[PBEsol on HSE06 geometries] GaN (gallium nitride), substitutional Mn impurity at the Ga site next to a Ga vacancy (Mn_Ga–V_Ga), spin-3/2 center with charge -2, near-Cs symmetry (remark: may be spin-contaminated): spin population summed over all Ga atoms = 0.14 electrons, spin population summed over all Mn atoms = 2.75 electrons, spin population summed over all N atoms = 0.11 electrons
[HSE06] rutile germanium dioxide (P4₂/mnm, #136), substitutional Ga impurity at the Ge site next to a substitutional Si impurity at the Ge site (Ga_Ge–Si_Ge), +1 charge state, spin-1, near-Cs symmetry: spin population summed over all Ga atoms = -0.01 electrons, spin population summed over all Ge atoms = -0.03 electrons, spin population summed over all O atoms = 2.05 electrons, spin population summed over all Si atoms = -0.01 electrons